When Ca4Mg2Zn3 [C2/m] is calculated with r2SCAN, the abs. cross section per particle volume (small sphere in water, 400–700 nm) is 37 μm²/μm³ and the abs. cross section per particle volume (small sphere in water, 700–1350 nm) is 3.9 μm²/μm³.
When La3Ru2Sn7 [Cmmm] is calculated with r2SCAN, the abs. cross section per particle volume (small sphere in water, 400–700 nm) is 15 μm²/μm³ and the abs. cross section per particle volume (small sphere in water, 700–1350 nm) is 6.3 μm²/μm³.
When Hf3Cu6Ga5 [Immm] is calculated with r2SCAN, the abs. cross section per particle volume (small sphere in water, 400–700 nm) is 17 μm²/μm³ and the abs. cross section per particle volume (small sphere in water, 700–1350 nm) is 5.6 μm²/μm³.
When AgAuZn [P63/mmc] is calculated with r2SCAN, the abs. cross section per particle volume (small sphere in water, 400–700 nm) is 25 μm²/μm³ and the abs. cross section per particle volume (small sphere in water, 700–1350 nm) is 1.5 μm²/μm³.
When CaRh6SbAs3 [P-6m2] is calculated with r2SCAN, the abs. cross section per particle volume (small sphere in water, 400–700 nm) is 14 μm²/μm³ and the abs. cross section per particle volume (small sphere in water, 700–1350 nm) is 5.1 μm²/μm³.
We ran r2SCAN on BaZn3 [Pmmn] and found that its abs. cross section per particle volume (small sphere in water, 400–700 nm) is 21 μm²/μm³ and its abs. cross section per particle volume (small sphere in water, 700–1350 nm) is 4.6 μm²/μm³.
When HfPdAu4 [C2/m] is calculated with r2SCAN, the abs. cross section per particle volume (small sphere in water, 400–700 nm) is 14 μm²/μm³ and the abs. cross section per particle volume (small sphere in water, 700–1350 nm) is 4.5 μm²/μm³.
We ran r2SCAN on Ti8PtCu3 [P4/mmm] and found that its abs. cross section per particle volume (small sphere in water, 400–700 nm) is 15 μm²/μm³ and its abs. cross section per particle volume (small sphere in water, 700–1350 nm) is 3.8 μm²/μm³.
When Ba2Ga3Al [Cm] is calculated with r2SCAN, the abs. cross section per particle volume (small sphere in water, 400–700 nm) is 10 μm²/μm³ and the abs. cross section per particle volume (small sphere in water, 700–1350 nm) is 3.1 μm²/μm³.
We ran r2SCAN on Ti2Ta2Co [I4/mmm] and found that its abs. cross section per particle volume (small sphere in water, 400–700 nm) is 13 μm²/μm³ and its abs. cross section per particle volume (small sphere in water, 700–1350 nm) is 4.6 μm²/μm³.
We ran r2SCAN on BaNi4Sb2 [R-3m] and found that its abs. cross section per particle volume (small sphere in water, 400–700 nm) is 25 μm²/μm³ and its abs. cross section per particle volume (small sphere in water, 700–1350 nm) is 6.6 μm²/μm³.
We ran r2SCAN on LaZnGa4 [P6/mmm] and found that its abs. cross section per particle volume (small sphere in water, 400–700 nm) is 11 μm²/μm³ and its abs. cross section per particle volume (small sphere in water, 700–1350 nm) is 2.6 μm²/μm³.
When La4CuGa [P21/m] is calculated with r2SCAN, the abs. cross section per particle volume (small sphere in water, 400–700 nm) is 17 μm²/μm³ and the abs. cross section per particle volume (small sphere in water, 700–1350 nm) is 3.8 μm²/μm³.
When CaIrSn [P4/nmm] is calculated with r2SCAN, the abs. cross section per particle volume (small sphere in water, 400–700 nm) is 17 μm²/μm³ and the abs. cross section per particle volume (small sphere in water, 700–1350 nm) is 5.0 μm²/μm³.
When KIn4 [I4/mmm] is calculated with r2SCAN, the abs. cross section per particle volume (small sphere in water, 400–700 nm) is 16 μm²/μm³ and the abs. cross section per particle volume (small sphere in water, 700–1350 nm) is 4.9 μm²/μm³.
When plutonium diboride (PuB2) [P6/mmm] is calculated with r2SCAN, the abs. cross section per particle volume (small sphere in water, 400–700 nm) is 15 μm²/μm³ and the abs. cross section per particle volume (small sphere in water, 700–1350 nm) is 4.7 μm²/μm³.
We ran r2SCAN on MgAg2Sb [P4/mmm] and found that its abs. cross section per particle volume (small sphere in water, 400–700 nm) is 12 μm²/μm³ and its abs. cross section per particle volume (small sphere in water, 700–1350 nm) is 6.8 μm²/μm³.
We ran r2SCAN on LaNi3Zn2 [P6/mmm] and found that its abs. cross section per particle volume (small sphere in water, 400–700 nm) is 19 μm²/μm³ and its abs. cross section per particle volume (small sphere in water, 700–1350 nm) is 4.2 μm²/μm³.
When TiRh5P [P4/mmm] is calculated with r2SCAN, the abs. cross section per particle volume (small sphere in water, 400–700 nm) is 7.7 μm²/μm³ and the abs. cross section per particle volume (small sphere in water, 700–1350 nm) is 4.4 μm²/μm³.
When Ca2YScSe4 [P2/m] is calculated with r2SCAN, the abs. cross section per particle volume (small sphere in water, 400–700 nm) is 11 μm²/μm³ and the abs. cross section per particle volume (small sphere in water, 700–1350 nm) is 28 μm²/μm³.
We ran r2SCAN on MnFe6P4 [P-6m2] and found that its abs. cross section per particle volume (small sphere in water, 400–700 nm) is 15 μm²/μm³ and its abs. cross section per particle volume (small sphere in water, 700–1350 nm) is 4.6 μm²/μm³.
When Mo4InAlC2 [P-6m2] is calculated with r2SCAN, the abs. cross section per particle volume (small sphere in water, 400–700 nm) is 13 μm²/μm³ and the abs. cross section per particle volume (small sphere in water, 700–1350 nm) is 4.2 μm²/μm³.
We ran r2SCAN on Ca3Pt7Au2 [R-3m] and found that its abs. cross section per particle volume (small sphere in water, 400–700 nm) is 18 μm²/μm³ and its abs. cross section per particle volume (small sphere in water, 700–1350 nm) is 4.0 μm²/μm³.
When MgRu2Ga2 [P4/mbm] is calculated with r2SCAN, the abs. cross section per particle volume (small sphere in water, 400–700 nm) is 17 μm²/μm³ and the abs. cross section per particle volume (small sphere in water, 700–1350 nm) is 3.6 μm²/μm³.
When MgAgIn [I4mm] is calculated with r2SCAN, the abs. cross section per particle volume (small sphere in water, 400–700 nm) is 8.1 μm²/μm³ and the abs. cross section per particle volume (small sphere in water, 700–1350 nm) is 2.5 μm²/μm³.
We ran r2SCAN on Sc4IrPt5 [C2/m] and found that its abs. cross section per particle volume (small sphere in water, 400–700 nm) is 17 μm²/μm³ and its abs. cross section per particle volume (small sphere in water, 700–1350 nm) is 4.7 μm²/μm³.
We ran r²SCAN+rVV10 on PtInTe4 [C2/m] and found that its abs. cross section per particle volume (small sphere in water, 400–700 nm) is 14 μm²/μm³ and its abs. cross section per particle volume (small sphere in water, 700–1350 nm) is 4.2 μm²/μm³.
We ran r2SCAN on VCrRuSi [F-43m] and found that its abs. cross section per particle volume (small sphere in water, 400–700 nm) is 5.8 μm²/μm³ and its abs. cross section per particle volume (small sphere in water, 700–1350 nm) is 3.2 μm²/μm³.
When SrIrAl4 [Cmcm] is calculated with r2SCAN, the abs. cross section per particle volume (small sphere in water, 400–700 nm) is 19 μm²/μm³ and the abs. cross section per particle volume (small sphere in water, 700–1350 nm) is 4.4 μm²/μm³.
When Y3Mg3Cu2Au [P-62m] is calculated with r2SCAN, the abs. cross section per particle volume (small sphere in water, 400–700 nm) is 24 μm²/μm³ and the abs. cross section per particle volume (small sphere in water, 700–1350 nm) is 5.7 μm²/μm³.
When HfNiP [P-6m2] is calculated with r2SCAN, the abs. cross section per particle volume (small sphere in water, 400–700 nm) is 13 μm²/μm³ and the abs. cross section per particle volume (small sphere in water, 700–1350 nm) is 6.2 μm²/μm³.
When BaHfCuAs3 [Cmcm] is calculated with r2SCAN, the abs. cross section per particle volume (small sphere in water, 400–700 nm) is 12 μm²/μm³ and the abs. cross section per particle volume (small sphere in water, 700–1350 nm) is 4.1 μm²/μm³.